Simulation summary

[HSE06 with spin-orbit coupling] HfNb2C2 (R-3m): separation of the Weyl points nearest the Fermi level by HSE06 = 0.00 Å⁻¹, log10 of the conduction electrons per cm³ at 300 K by HSE06 = 21.3